Simulation summary

| crystal | system | functional | remark | result |
|---|---|---|---|---|
| gas-phase dissociation SiMe3(nBu)⁺ → SiMe3⁺ + nBu | - | ωB97M-V//ωB97X-D3(BJ) | not checked against measurements | D(0 K) 1.21 eV |
| Cl at the Cu(111)‖3C-SiC(111) coincidence interface, SiC being Si-terminated | one solute atom per 0.72 nm², matched at 13:9 surface cells, rotated by 13.9°, SiC strained by -1.4% and -1.4% | RPBE | not checked against measurements; an idealized interface, with no sites tried inside the SiC | lowest segregation energy, referenced to a substitutional site in bulk Cu (negative values favour segregation) -1.47 eV |
| interstitial O at the asymmetric 64° grain boundary (8 -9 1 12)/(3 2 -5 -18) in hcp Ru | site ranked 47 of 159 from the most stable by a learned potential, 0.8 solute atoms per nm² | r²SCAN | not checked against measurements | energy of segregation from the most favorable bulk Ru site (negative for exothermic segregation) -1.57 eV |
| a-In-Zn-O (cation ratio In:Zn = 5:1) | Zn atom (bonded to 4 O; 3.40 Å from the defect) at an O vacancy (charge +2; the missing O was bonded to 4 In and 1 Zn; nearest metals Zn at 2.2 Å, In at 2.5 Å, In at 2.6 Å, In at 2.7 Å and In at 2.8 Å) | r²SCAN | such values missed their lab check; a learned potential made the glass | ⁶⁷Zn C_Q -23.2 MHz; electric field gradient asymmetry parameter 0.69 |
| bare AlN(10-10) | band of the antisymmetric deformation of CH3 bonded to Si (mixed with the antisymmetric deformation of CH3 bonded to Al and Si; 4 modes per cell) at the reacting site after the step SiMe3(NMe2) → SiMe3* + NMe2*, 0.9 nm² cell | rev-vdW-DF2 | not checked against measurements; the product may have lower forms | IR intensity per cell with the field normal to the surface 1.6 km/mol |
| V_Si near the fully strained Si0.5Ge0.5/Si(001) heterointerface | 4.9 Å into the Si0.5Ge0.5 from interface 1, at a site bonded to 2 Ge + 2 Si | HSE06 | one site in one model | net spin magnetic moment in charge state 0 0.00 μB; minimum silicon–silicon separation across the vacancy in the 0 charge state 2.81 angstrom |
| O-atom transfer MoO3(g) + CO(g) → MoO2(g) + CO2(g) | - | transition-state theory with Eckart tunneling on PBE0-D3(BJ)//ωB97X-D3(BJ) | the same calculation in ωB97M-V missed its lab check on rates; in ωB97M-V at 300 °C it's limited by the products' separation, so only an upper bound; part of the path wasn't followed, so the barrier may be higher; needs a change of spin, so may be far slower; overstated, as the saddle lies below the reactants; the pair may be trapped as a complex | log10 k (k in cm³ molecule⁻¹ s⁻¹, 100 °C, singlet path, high-pressure limit) -9.4; log10 k (k in cm³ molecule⁻¹ s⁻¹, 200 °C, singlet path, high-pressure limit) -9.4; log10 k (k in cm³ molecule⁻¹ s⁻¹, 300 °C, singlet path, high-pressure limit) -9.4; log10 k (k in cm³ molecule⁻¹ s⁻¹, 400 °C, singlet path, high-pressure limit) -9.4 |
| CH3NH2 adsorbate on Rh(111) | - | RPBE//rev-vdW-DF2 | the same calculation in rev-vdW-DF2 missed its lab check on binding energies | harmonic-oscillator adsorption free energy at 10 Pa, 200 °C 0.66 eV; harmonic-oscillator adsorption free energy at 10 Pa, 300 °C 0.91 eV; harmonic-oscillator adsorption free energy at 10 Pa, 400 °C 1.15 eV |